- low-density amorphous structure of InGaZnO4 at 5.53 grams per cubic centimetre, O atom (bonded to 1 Ga and 2 Zn; 2.94 Å from the defect) at interstitial H (charge +1; as a hydroxyl; nearest metals Zn at 2.5 Å, In at 2.6 Å, Zn at 2.6 Å, Ga at 2.7 Å and Zn at 2.9 Å): LAK on r²SCAN geometries (remark: such values missed their lab check; a learned potential made the glass; the structure isn't a minimum in HSE06; includes a lasting rearrangement of the glass) oxygen-17 quadrupolar coupling C_Q 4.89 MHz